First-principles data

crystal	space group	case	functional	remark	magnetic moment per atom [μB per atom]
Mn$_3$Pt$_2$	P4/mmm, #123	lattice fixed to that of Mn$_3$Ni$_2$	r2SCAN meta-GGA	doubtful: it relaxed to a cell whose proportions differ from the given one's by over 8%	2.09
manganese monotelluride	P6$_3$mc, #186	lattice fixed to that of CdTe	r2SCAN meta-GGA	-	2.50
Cs$_2$MoOF$_5$	I4mm, #107	-1.2% isotropic strain within the (001) plane	mBJ	-	0.11
Ir$_2$Cu$_2$Ni	C2/m, #12	-	HSE03	-	0.16
BaVNiSb$_2$	I-4m2, #119	-	vdW-DF	-	0.25
alpha-molybdenum(III) chloride	C2/m, #12	-	HSE06 hybrid DFT	-	0.00
ScPt$_2$Ni	P4/mmm, #123	-	r2SCAN+SOC	-	0.15
Ba$_2$TiMnSe$_6$	P-3m1, #164	(0001)-plane biaxial strain: +2.25%, cell clamped out of plane	r2SCAN+SOC	not the ground state	0.30